Calculated properties

Q: What does r²SCAN give for LaMg₁₆Al₁₂ in No. 217?
A: The interband ε2 at 3 eV is 9.6 and the interband ε2 at 5 eV is 1.9.